Calculated properties

Ba$_2$AgAl$_4$Si$_3$ in P-4m2, #115 was studied in r²SCAN, where its D(E$_F$) equals 0.31 per eV per atom. CuCr$_5$S$_8$ in F-43m, #216 was studied in r²SCAN, where its D(E$_F$) equals 0.35 per eV per atom. Within r2SCAN+rVV10, Ta$_2$PtS$_6$ in C2/m, #12 is found to have a D(E$_F$) of 0.11 per eV per atom. Within r²SCAN, Hf$_3$Zr$_3$TiN$_8$ in R-3m, #166 is found to have a D(E$_F$) of 0.25 per eV per atom. Within r²SCAN, Sc$_2$FeAu in P4/mmm, #123 is found to have a D(E$_F$) of 0.91 per eV per atom. HfRhAl in Pnma, #62 was studied in r²SCAN, where its D(E$_F$) equals 0.37 per eV per atom. Within r²SCAN, Ta$_2$MoZn in P4/mmm, #123 is found to have a D(E$_F$) of 0.31 per eV per atom. Sr4Pd2Ag3 in C2/m was studied in r²SCAN, where its D(E$_F$) equals 0.50 per eV per atom. Sc$_2$Zn$_4$Al$_3$ in Cmce, #64 was studied in r²SCAN, where its D(E$_F$) equals 0.59 per eV per atom. Within r²SCAN, LaAs$_2$P in Pm, #6 is found to have a D(E$_F$) of 0.014 per eV per atom. Co3NiP2 in Pmc21 was studied in r²SCAN, where its D(E$_F$) equals 0.34 per eV per atom. RhPd5 in Cmmm was studied in r²SCAN, where its D(E$_F$) equals 1.15 per eV per atom.